DFT results

crystal	space group	case	functional	remark	result
HfRh3Ge2	P6_3/mmc	neutral rhodium self-interstitial, 36-atom supercell	hybrid DFT (HSE06)	-	density of electronic states g(E) within roughly 0.4 eV on either side of the Fermi level 0.261 states/eV per atom
Sr2Pt4NiGe3	P-4m2	-	vdW-DF	-	density of electronic states g(E) within roughly 0.4 eV on either side of the Fermi level 0.704 states/eV per atom
FeB-type YCu	Pnma	neutral copper vacancy defect, 32-atom supercell	HSEsol	-	density of electronic states g(E) within roughly 0.4 eV on either side of the Fermi level 0.598 states/eV per atom
Zr2ZnGa3	R-3m	neutral zirconium vacancy defect, 24-atom supercell	hybrid DFT (HSE06)	-	density of electronic states g(E) within roughly 0.4 eV on either side of the Fermi level 0.338 states/eV per atom
YPt2Al	R-3m	neutral antisite aluminum on the platinum sublattice, 32-atom supercell	rev-vdW-DF2	-	density of electronic states g(E) within roughly 0.4 eV on either side of the Fermi level 0.476 states/eV per atom
Pt2Ni2GeSi	P4mm	neutral antisite nickel on the silicon sublattice, 24-atom supercell	DFT (PBEsol)	-	density of electronic states g(E) within roughly 0.4 eV on either side of the Fermi level 0.535 states/eV per atom; spin polarization around the Fermi energy -25.29 %; M_tot per cell 1.372 μB; largest single-site spin moment (m_max) 0.682 μB
Zr3IrRhNiAl3	P3	neutral antisite aluminum on the zirconium sublattice, 27-atom supercell	hybrid DFT (HSE06)	-	density of electronic states g(E) within roughly 0.4 eV on either side of the Fermi level 0.419 states/eV per atom
HfSc2Ru4In	C2/m	-	hybrid DFT (HSE06)	-	density of electronic states g(E) within roughly 0.4 eV on either side of the Fermi level 0.455 states/eV per atom; ΔE_mix vs. R-3m Hf3Ru4In and R-3m Sc3Ru4In -24.44 meV atom⁻¹
TaRuO4	I41md	-	DFT (r2SCAN)	-	density of electronic states g(E) within roughly 0.4 eV on either side of the Fermi level 0.222 states/eV per atom; spin polarization around the Fermi energy -43.06 %; largest single-site spin moment (m_max) 0.665 μB
bcc Fe	Im-3m	Mg substituting for Fe, 1 in 32	DFT (PBEsol)	-	density of electronic states g(E) within roughly 0.4 eV on either side of the Fermi level 0.953 states/eV per atom; spin polarization around the Fermi energy 31.67 %; M_tot per cell 63.92 μB; largest single-site spin moment (m_max) 2.179 μB
Sc10Ga3Sb3	P-62m	neutral antimony vacancy defect, 32-atom supercell	hybrid DFT (HSE06)	-	density of electronic states g(E) within roughly 0.4 eV on either side of the Fermi level 0.522 states/eV per atom
Fe5Ge3	P6_3/mcm	aluminum at the germanium position, site fraction 1/12	DFT (r2SCAN)	-	density of electronic states g(E) within roughly 0.4 eV on either side of the Fermi level 0.607 states/eV per atom; spin polarization around the Fermi energy -50.40 %; M_tot per cell 45.27 μB; largest single-site spin moment (m_max) 2.897 μB
TiCo	Pnma	neutral titanium vacancy defect, 32-atom supercell	r2SCAN+rVV10	-	density of electronic states g(E) within roughly 0.4 eV on either side of the Fermi level 0.852 states/eV per atom
RuPtNiAl3	P4mm	-	vdW-DF2	-	density of electronic states g(E) within roughly 0.4 eV on either side of the Fermi level 0.312 states/eV per atom
BaW4O12	Im-3m	-	optB88-vdW	-	density of electronic states g(E) within roughly 0.4 eV on either side of the Fermi level 0.168 states/eV per atom
MoFeGa	P-62m	titanium at the molybdenum position, site fraction 1/9	DFT (r2SCAN)	doubtful: the average over energy may be far from the value at the Fermi level itself, and can even change the other way	density of electronic states g(E) within roughly 0.4 eV on either side of the Fermi level 0.464 states/eV per atom
Ni2In-type MnCoGe	-	aluminum at the germanium position, site fraction 1/12	hybrid DFT (HSE06)	-	density of electronic states g(E) within roughly 0.4 eV on either side of the Fermi level 0.281 states/eV per atom; spin polarization around the Fermi energy -26.79 %; M_tot per cell 56.57 μB; largest single-site spin moment (m_max) 3.912 μB
Sc3RhZn8	Cm	-	DFT (r2SCAN)	-	density of electronic states g(E) within roughly 0.4 eV on either side of the Fermi level 0.470 states/eV per atom
AgAl	P63/m	-	SCAN+rVV10	doubtful	density of electronic states g(E) within roughly 0.4 eV on either side of the Fermi level 0.190 states/eV per atom
RuNiGaAl	Pmmm	-	WC	-	density of electronic states g(E) within roughly 0.4 eV on either side of the Fermi level 0.333 states/eV per atom
SrNiCuGa	R3m	Ba substituting for Sr, 1 in 8	hybrid DFT (HSE06)	-	density of electronic states g(E) within roughly 0.4 eV on either side of the Fermi level 0.414 states/eV per atom
PdNb2S6	C2/m	Cl substituting for S (site 1 of 3), 8.33% Cl	TM	-	density of electronic states g(E) within roughly 0.4 eV on either side of the Fermi level 0.213 states/eV per atom
Ca4Pd2N	I4/mmm	-	r2SCAN+rVV10	-	density of electronic states g(E) within roughly 0.4 eV on either side of the Fermi level 0.422 states/eV per atom
Ge2Si5C5	P3m1	-	vdW-DF-cx	-	density of electronic states g(E) within roughly 0.4 eV on either side of the Fermi level 0.109 states/eV per atom
Cd6Sn2S4TeSe3	Fmm2	-	DFT (PBEsol)	-	density of electronic states g(E) within roughly 0.4 eV on either side of the Fermi level 0.143 states/eV per atom; ΔE_mix vs. Pmm2 Cd3SnS2Se2 and Pmm2 Cd3SnS2Te2 2.078 meV atom⁻¹
Ca2RhPt3Si4	C222	arsenic at the silicon position (site 3 of 3), site fraction 1/12	DFT (r2SCAN)	-	density of electronic states g(E) within roughly 0.4 eV on either side of the Fermi level 0.373 states/eV per atom
TiRuSi	P-62m	-	DFT-LDA	doubtful: the average over energy may be far from the value at the Fermi level itself, and can even change the other way	density of electronic states g(E) within roughly 0.4 eV on either side of the Fermi level 0.717 states/eV per atom
HfPt2NiSi4	Pm	gold at the platinum position (9-fold site), site fraction 1/8	hybrid DFT (HSE06)	-	density of electronic states g(E) within roughly 0.4 eV on either side of the Fermi level 0.263 states/eV per atom
Ir4Ni	C2/m	copper at the iridium position, site fraction 1/24	DFT (r2SCAN)	-	density of electronic states g(E) within roughly 0.4 eV on either side of the Fermi level 1.113 states/eV per atom
Nb2W2CN3	P3m1	Ti substituting for Nb (site 1 of 4), 25% Ti	M11-L	-	density of electronic states g(E) within roughly 0.4 eV on either side of the Fermi level 0.237 states/eV per atom
Ta3W2Ru	P4/mmm	Mn substituting for W, 1 in 8	DFT (r2SCAN)	-	density of electronic states g(E) within roughly 0.4 eV on either side of the Fermi level 0.479 states/eV per atom
TiCoSi	P-62m	tantalum at the titanium position, site fraction 1/9	DFT (PBEsol)	-	density of electronic states g(E) within roughly 0.4 eV on either side of the Fermi level 0.721 states/eV per atom